Computed values

Task: estimate the r2SCAN+rVV10 result for N2Zr (space group I4/mcm).
Answer: magnetic moment 0.00 Bohr magnetons per atom

Q: What does DFT (PBE) give for Al3Tc2Th (space group P6/mmm)?
A: The magnetic moment is 0.00 Bohr magnetons per atom.

Q: What does r2SCAN+rVV10 give for AuBiSr2 (space group I4/mmm)?
A: The magnetic moment is 0.00 Bohr magnetons per atom.

Q: What does r2SCAN meta-GGA give for Na32O15Pd (space group Im-3m)?
A: The magnetic moment is 0.00 Bohr magnetons per atom.